Computed values

crystal & space group & case & theory & remark & E_vac − EF [eV] \\
\hline
(100)-oriented Ni8Pt2Fe surface & #12 & 12.3 Å film & hybrid DFT (HSE06) & doubtful: the cells may be in different spin or electronic states, so their differences needn't come from the stated change & 4.47 \\
SnW2TaS8 & - & ultrathin sheet & DFT (PBEsol) & - & 5.82 \\
(010)-oriented CuGe2As3 surface & #9 & 17.8 Å film & hybrid DFT (HSE06) & doubtful & 4.70 \\
In2MgSr3 & - & slab model of the (110) surface, about 9 Å thick & SOGGA & - & 3.08 \\
(100)-oriented AlNiScN surface & #129 & 5.0 Å film & DFT (r2SCAN) & - & 3.70 \\
(101)-oriented In3Zn2 surface & #127 & 12.6 Å film & hybrid DFT (HSE06) & - & 4.00 \\
(101)-oriented Co4WTi5 surface & #123 & 11.8 Å film & vdW-DF & - & 3.49 \\
Ti2Pt3 & Cmcm & (010) surface, 7.1 Å film & DFT (PBEsol) & - & 4.59 \\
(100)-oriented W5NbTa2 surface & #139 & 6.8 Å film & HSE12s & - & 4.87 \\
BaSrPd2P2 & P-3m1 & (11-20) surface, 6.2 Å film & mBEEF & - & 3.07 \\
(001)-oriented Al3Ni surface & #62 & 7.2 Å film & DFT (r2SCAN) & - & 4.17 \\
Pt5Y4Ca & - & slab model of the (101) surface, about 10 Å thick ({510} on the underlying cubic axes), with Au for the outermost Pt & BLYP & - & 2.69 \\
(110)-oriented BiTaTi2 surface & #123 & 4.9 Å film & hybrid DFT (HSE06) & - & 4.19 \\
(001)-oriented Zr2N surface & #141 & 11.9 Å film & MS1 & - & 3.16 \\
(10-11)-oriented In6Cu7 surface & #166 & 13.3 Å film & AM05 & - & 3.94 \\
CaScTiPt2 & I-4m2 & (100) surface, 13.1 Å film & DFT (PBEsol) & - & 3.47 \\
(110)-oriented Sn3InSe4 surface & #123 & 5.9 Å film & HSE03 & doubtful & 4.20 \\
(100)-oriented CrB-type GaSc surface & - & 11.9 Å film & r²SCAN+SOC & - & 3.72 \\
(010)-oriented AlNiCa surface & #57 & 7.5 Å film & DFT (PBEsol) & - & 3.10 \\
(100)-oriented CuAg surface & #129 & 8.5 Å film & HISS & - & 4.19 \\
(010)-oriented Al4Mg2Sr3 surface & #12 & 4.8 Å film & vdW-DF3-opt1 & - & 2.68 \\
(001)-oriented Au4Si surface & #20 & 11.7 Å film & DFT (PBEsol) & - & 5.03 \\
(11-20)-oriented InRh2Ba surface & #166 & 11.5 Å film & DFT (r2SCAN) & - & 3.26 \\
HfGe2BiO8 & - & slab model of the (100) surface, about 10 Å thick, with Se for the outermost O & HISS & doubtful & 6.41 \\
(110)-oriented Pt3Rh surface & #123 & 7.8 Å film & DFT (r2SCAN) & - & 5.55 \\
Pd4Sc3Mg2 & - & slab model of the (0001) surface, about 9 Å thick (on the ordered crystal's own axes), with Hf for the outermost Sc & DFT (PBEsol) & - & 3.06 \\
(110)-oriented Zn3AuCa surface & #63 & 20.5 Å film & r²SCAN+D3(BJ)-ATM+SOC & - & 3.80 \\
TiHf2Se2Te4 & #12 & ultrathin sheet, 1 layer & DFT-LDA & - & 5.20 \\
InGe6Te8 & #148 & ultrathin sheet, 2 layers & r²SCAN+rVV10 & - & 5.12 \\
(10-10)-oriented Sn2InLa6 surface & #189 & 22.6 Å film & hybrid DFT (HSE06) & - & 2.70 \\
(110)-oriented Al3Zn surface & #123 & 8.0 Å film & hybrid DFT (HSE06) & doubtful & 4.50 \\
(11-20)-oriented Sn2Pd3Sc2 surface & #160 & 4.5 Å film & r²SCAN+SOC & - & 3.85 \\